DFT-HSE06 run on indium gallium zinc oxide (InGaZnO4) (P2/m), technetium at the gallium position, Ga and Zn ordered in rows, charge +2, spin 1, about Cs symmetry, nucleus: O with 1 Tc at 1.78 Å and 2 Zn at 2.09 Å, 1.78 Å from the atom with the most spin finished: ¹⁷O principal hyperfine coupling constant (smallest in magnitude) = 6.92 MHz, ¹⁷O HFC principal value Aii (second largest in magnitude) = 8.36 MHz, principal component of A(¹⁷O) with the largest absolute value = -27.8 MHz, core contribution to the ¹⁷O Fermi contact term = 6.56 MHz
r2SCAN+rVV10 run on amorphous Al2O3 surface bearing 7.2 OH groups per nm², reaction O-H* + AlMe2(OiPr) → O-AlMe2* + iPrOH (AlMe2(OiPr) = isopropoxodimethylaluminium), supercell area of 1.11 nm² (remark: includes a surface proton's move; one patch of a glass that a learned potential made; the slab has a lower form) finished: d(Al–O) of the new bond in the product = 1.81 Å
DFT-HSE06 run on normal Si-Si bond in the near-interface region of SiO2 on (110)-oriented Si (model 2), 1.9 Å into the Si from interface 2, at a site bonded to 1 O + 3 Si, Fermi level at the VBM of Si (remark: one site in one model; not checked against measurements) finished: formation energy relative to the as-built neutral site at charge 0 = 0.00 eV
rev-vdW-DF2//r2SCAN+rVV10 run on clean Cu(111), inhibitor layer of butylsilane (bound by SiH3(nBu) → SiC4H11* + ½ H2), supercell area of 1.48 nm² (remark: r2SCAN+rVV10 missed its lab check on layers' densities and losses; a denser layer of further products may form) finished: θ_sat, until sites run out or further molecules gain over 0.8 eV less than the first = 6.1 molecules per nm²
transition-state theory with Eckart tunneling on ωB97M-V//ωB97X-D3(BJ) run on homogeneous gas reaction in which IrF6 and AlCl3 swap ligands to yield IrClF5 and AlCl2F (remark: not checked against measurements; the pair may be trapped as a complex; strong spin-orbit coupling is left out) finished: log10(k∞/k_coll) at 100 °C = -6.4, log10(k∞/k_coll) at 200 °C = -5.9, log10(k∞/k_coll) at 300 °C = -5.6, log10(k∞/k_coll) at 400 °C = -5.3
r2SCAN on r2SCAN+rVV10 geometries run on F-terminated α-cristobalite SiO2(101) (4.9 F/nm²), surface Si atom (bonded to F and 2 O, and to O of the adsorbate; 1.5 Å below the adsorbate-free surface's top heavy atom) beside adsorbed atomic O, surface coverage 0.61 nm⁻² (remark: a bond of the surface opens) finished: Bader effective charge of silicon in the ground state = 3.23 e, net Bader charge of the core-ionized silicon atom, core-hole charge included = 3.51 e
HISS run on missing O atom near the SiO2-on-Si3N4 interface, layer: amorphous SiO2, distance from interface 2: 1.4 Å, bonded atoms: 2 Si (remark: one site in one model; the defect moves or rebonds away from this site; the same calculation in HSE06 missed its lab check) finished: effective correlation energy U for defect charge q = +1 = -0.54 eV
optB88-vdW//r2SCAN+rVV10 run on hydroxylated monoclinic ZrO2(-111) facet bearing 4.5 bridging OH groups per square nanometer, H2O adsorbed on a full inhibitor layer of aniline (bound by aniline + OH* → C6H6N* + H2O; 2.3 per nm²), supercell area of 1.33 nm² (remark: r2SCAN+rVV10 missed its lab check on layers' densities and losses) finished: molecular adsorption energy (negative if bound) = -0.88 eV
DFT-r2SCAN run on additional Cl atom in a-Ru50Ta50, mean over cells, at the highest saddle of the easiest endless path (remark: a learned potential made the glass) finished: distance from Cl to the nearest host atom = 2.29 Å, coordination number of Cl = 6
HSE06-D3(BJ)//r2SCAN+rVV10 run on fluorine-passivated Si(100)-2×1 surface with one fluorine atom on each dimer atom, etch step (*Si)CF3 → *SiF + CF2(g) (CF2 leaving; once the site has reacted with 2 F2; C in place of the reacting Si atom), in-plane cell area of 1.18 nm² (remark: its k-points omit Γ, so the gap may be too wide) finished: calculated gap between the highest occupied and lowest unoccupied levels of the thin slab before reaction, including surface states = 2.06 eV, energy of the highest occupied state of the initial slab, referenced to vacuum = -7.23 eV, slab conduction band minimum (CBM) including surface states, relative to vacuum, before reaction = -5.17 eV
PBEsol + Landauer transport run on Ru at the Σ9 (114)[1-10] symmetric tilt boundary in body-centred cubic Mo, sitting substitutionally on Mo positions, solute excess counted as 2.37 solute atoms per nm² (remark: the same calculation in r2SCAN missed its lab check on pure metals' clean boundaries; may not be converged) finished: solute contribution to the specific grain boundary resistance = 0.029 fΩ m², specific resistance (resistance × area) = 0.868 fΩ m², average probability of electron reflection = 52.4 %, G/A (Landauer) = 0.6036 ×10¹⁵ S/m²
ωB97M-V/SMD//B3LYP-D4 run on first transition state for NH3-assisted hydrolysis of the Si–O bond in Si(OH)2F-OSi(OH)3 (SiO2 cluster model) in aqueous solution, 3 further explicit waters, etchant at 1 mol/L, associative path; at this point: Si-O forms finished: Wiberg bond order between the central Si and the leaving O = 0.73, charge of the central Si in Knizia's intrinsic atomic orbital scheme = 1.94 e, IAO charge on the leaving O = -1.03 e, Wiberg index of the developing Si···O bond = 0.22
DFT-HSE06 run on α-trisilicon tetranitride, platinum at the silicon position, 6c site, 4-fold coordinated by nitrogen, average site–N distance 1.74 Å (remark: spin-orbit coupling matters here, and is left out; less sure for a partly filled d or f shell; a charge may not be stable; the host's gap may be too narrow) finished: trap level Et − Ev (2+/+) = 0.27 eV, trap depth Ec − Et (2+/+) = 5.86 eV, trap level Et − Ev (2-/3-) = 4.34 eV, trap depth Ec − Et (2-/3-) = 1.79 eV, trap level Et − Ev (3-/4-) = 4.56 eV, trap depth Ec − Et (3-/4-) = 1.57 eV
B2GP-PLYP-D3(BJ)//ωB97X-D3(BJ) run on the gas-phase dissociative electron attachment e⁻ + TiHF → TiH + F⁻ (remark: not checked against measurements) finished: thermochemical threshold at 0 K = 3.00 eV
binary-encounter-Bethe (BEB) theory on Hartree-Fock orbitals with an ωB97M-V threshold run on gaseous YEtCl2, name: dichloro(ethyl)yttrium (remark: not checked against measurements; Hartree-Fock's electronic state may differ from DFT's) finished: total ionization cross section at an incident electron energy of 10 eV = 0.171 Å², total ionization cross section at an incident electron energy of 12 eV = 0.530 Å², total ionization cross section at an incident electron energy of 15 eV = 2.59 Å², total ionization cross section at an incident electron energy of 20 eV = 6.42 Å², total ionization cross section at an incident electron energy of 30 eV = 11.3 Å², total ionization cross section at an incident electron energy of 50 eV = 15.2 Å²
B3LYP-D4/C-PCM with no outer waters run on [Ti(H3SiO4)(OH)3(H2O)2] dissolved in water, distorted octahedral, singlet, ligand bound by 1 O, protonated at O ×3; ligand, in any protonation state: silicate finished: max. harmonic vib. freq. = 3829 1/cm
B2GP-PLYP-D3(BJ)//ωB97X-D3(BJ) run on dissociative (e,2e) reaction of gas-phase OsBr3 leading to neutral OsBr2 and the Br⁺ ion (remark: not checked against measurements) finished: thermochemical threshold at 0 K = 14.38 eV
r2SCAN+rVV10 run on one Ti atom on free-standing monolayer 1H-MoTe2 with O in place of one Te of the upper face (remark: not checked against measurements; assumes that the spin changes freely) finished: penetration barrier through the sheet from the most stable site = 3.83 eV
ωB97M-V//ωB97X-D3(BJ) run on the gas-phase dissociation Hf(OiPr) → Hf + OiPr (remark: not checked against measurements; an atom's spin-orbit lowering may be too small) finished: bond cleavage energy at 0 K = 5.25 eV
a collision-limit estimate on ωB97M-V//PBE0-D3(BJ) run on the gas-phase reaction Sn(allyl)Cl3 → SnCl3 + allyl (remark: not checked against measurements) finished: upper-limit estimate of log10(k∞ / s⁻¹) at T = 200 °C = -5.3, upper-limit estimate of log10(k∞ / s⁻¹) at T = 300 °C = -1.1, upper-limit estimate of log10(k∞ / s⁻¹) at T = 400 °C = 1.8
ωB97X-D3(BJ) run on gaseous Ta(NEtMe)⁻, quartet, anion of: (ethylmethylamido)tantalum finished: zero-point energy EZP = 2.964 eV
RPBE run on lone Ta ad-atom on Ni(111) (remark: the same calculation in r2SCAN+rVV10 missed its lab check on metal adatoms) finished: adsorption energy relative to the free atom (negative = bound) = -5.912 eV
HSE06 ΔSCF on r2SCAN+rVV10 geometries run on hydroxylated m-HfO2(-111) with terminal and bridging OH coverages of 2.3 and 2.3 nm⁻², surface O atom (bonded to 3 Hf, and to Si of the adsorbate; 1.1 Å below the adsorbate-free surface's top heavy atom) beside intact adsorbed SiH3(NiPr2), surface coverage 0.76 nm⁻² (remark: its lab check passed, but had no case like this) finished: O 1s binding energy (referenced to the vacuum level of the adsorbate-free surface, calibrated to one measured line) = 535.96 eV, XPS chemical shift of O 1s from the substrate component = 0.76 eV
HSE06 on r2SCAN geometries run on amorphous In-Ga-O with In:Ga = 3:1, O atom (bonded to 2 In and 1 Ga; 3.65 Å from the defect) at interstitial H (charge -1; as a hydroxyl; nearest metals In at 2.6 Å, In at 2.8 Å, In at 2.8 Å, In at 2.9 Å and Ga at 3.0 Å) (remark: such values missed their lab check; a learned potential made the glass; the structure isn't a minimum in HSE06; it may ionize in a larger cell; metals trap two of the electrons, and in HSE06 such forms are almost never as stable as charge +1; includes a lasting rearrangement of the glass) finished: ¹⁷O C_Q = 4.24 MHz
a collision-limit estimate on PBE0-D3(BJ) run on gas-phase reaction Ge(tBu)Cl3 → GeCl3 + tBu (remark: not checked against measurements) finished: upper-limit estimate of log10(k∞ / s⁻¹) at T = 200 °C = -11.0, upper-limit estimate of log10(k∞ / s⁻¹) at T = 300 °C = -5.4, upper-limit estimate of log10(k∞ / s⁻¹) at T = 400 °C = -1.6
r2SCAN on HSE06 geometries run on cubic diindium trioxide, lithium at the indium position, charge -1, spin 1/2, on the In site with 6 O at a mean 2.19 Å, about C1 symmetry, nucleus: In with 6 O at 2.13 to 2.28 Å, 4.77 Å from the atom with the most spin (remark: this charge is never the stable one) finished: NQCC of ¹¹⁵In = -91.1 MHz, Voronoi spin population of the atom = 0.001 electrons
r2SCAN+rVV10 run on clean Ru(0001), reaction [C5H5N]* + Ru(chd)(CO)3 → [C5H5N]Ru(chd)(CO)2* + CO (Ru(chd)(CO)3 = tricarbonyl(1,3-cyclohexadiene)ruthenium) at a full inhibitor layer of pyridine (bound by pyridine → pyridine*; 2.5 per nm²), supercell area of 1.57 nm² finished: reacting Ru-N distance at the transition state = 2.69 Å, reacting Ru-C distance at the transition state = 2.95 Å
ωB97M-V//PBE0-D3(BJ) run on gas-phase reaction Ag(MeCp) → Ag + MeCp (remark: not checked against measurements) finished: bond dissociation enthalpy, ΔH_298 = 138.9 kJ mol⁻¹, reaction Gibbs free energy at 298 K and 1 bar = 103 kJ mol⁻¹, reaction Gibbs free energy at 500 K and 1 bar = 77 kJ mol⁻¹, reaction Gibbs free energy at 700 K and 1 bar = 51 kJ mol⁻¹
PBE0-D3(BJ)/SMD//B3LYP-D4 with no outer waters and a literature proton hydration energy run on acid dissociation [Al(C3H2O4)(H2O)4]⁺ ⇌ [Al(C3H2O4)(OH)(H2O)3] + H⁺ in water, ligand, in any protonation state: malonate (remark: the same calculation in ωB97M-V/SMD missed its lab check; the method's mean absolute error on like measurements is 4.1 log units) finished: ionisation constant pKa at 25 °C = 3.7
PBEsol on rescaled r2SCAN geometries (VASP) run on indium monophosphide (InP) (F-43m), P-site As at the (111) ISF, charge q = 0, vs. the same site in the bulk crystal (remark: not checked against measurements) finished: relative energy of the site in a hexagonally stacked layer 0.4 Å from the fault centre towards the anion-terminated face = 0.000 eV, site energy at 3.0 Å from the fault center toward the cation face (hexagonal stacking) = 0.000 eV
optB86b-vdW on r2SCAN geometries run on molybdenum hemicarbide (Mo2C) (Pbcn), Ru solute, rich limits from the elemental reference phases or the onset of spontaneous vacancy formation, neglecting secondary compound phases (remark: not checked against measurements; a lower, disordered structure isn't counted; this route is in doubt) finished: Mo-rich equilibrium activation enthalpy of interstitial diffusion, with its most stable site as the zero of energy = 5.03 eV, C-rich equilibrium activation enthalpy of interstitial diffusion, with its most stable site as the zero of energy = 5.31 eV
DFT-r2SCAN run on amorphous Ga-Zn-O with Ga:Zn = 1:5, 10 O atoms (those within 4 Å of the defect) at an O vacancy (charge +2; the missing O was bonded to 4 Zn; nearest metals Zn at 1.9 Å, Zn at 2.4 Å, Zn at 2.7 Å, Zn at 2.8 Å and Ga at 3.1 Å) (remark: not checked against measurements; a learned potential made the glass; includes a lasting rearrangement of the glass; without the cell's charged background, about 0.2 eV higher per unit of positive charge) finished: site-averaged initial-state O 1s CLBE shift relative to the same sites without the defect = 0.23 eV